compound; symmetry; method; remark; highest-frequency Γ mode without LO–TO splitting [cm-1]
BaMnWO6 (barium manganese tungsten oxide); P312, #149; GGA-PBEsol; without LO-TO splitting; 782
intermetallic Ba5Ag; P4/mmm, #123; GGA-PBEsol; without LO-TO splitting; 89
intermetallic CoPt; P-3m1, #164; GGA-PBEsol; without LO-TO splitting; 312
In4GaAs4Sb; I-4m2; GGA-PBEsol; without LO-TO splitting; 232
SnTaNbO6 (tin tantalum niobium oxide); Cm, #8; GGA-PBEsol; without LO-TO splitting; 806
Ba2Pt2In; C2/c; MACE-MPA-0 (machine-learned potential); without LO-TO splitting; 123
Ca4LaSe5 (calcium lanthanum selenide); I4/mmm, #139; GGA-PBEsol; without LO-TO splitting; 209
CuNbO3 (copper niobium oxide); P-1, #2; GGA-PBEsol; without LO-TO splitting; 701
In2Ga3As4Sb; I-4m2, #119; PET-MAD-S 1.6+D3(BJ) (machine-learned potential); without LO-TO splitting; 262
KNaTl2O2 (potassium sodium thallium oxide); Cm, #8; GGA-PBEsol; without LO-TO splitting; 349
intermetallic YScPd2Ga2; P-3m1, #164; PET-OMAD-S (machine-learned potential); without LO-TO splitting; 228
NiSbO2; C2221, #20; PET-OMat-S (machine-learned potential); without LO-TO splitting; 585
Hf4FeSi; P4/mcc; SevenNet-l3i5 (machine-learned potential); without LO-TO splitting; 294
Sc5Rh6Ga; Immm; MACE-MPA-0 (machine-learned potential); without LO-TO splitting; 267
intermetallic Ti5Zn2Al; I4/mmm, #139; PET-MAD-S 1.6 (machine-learned potential); without LO-TO splitting; 299
intermetallic Ag3Cu2Al2; R3m, #160; GGA-PBEsol; without LO-TO splitting; 298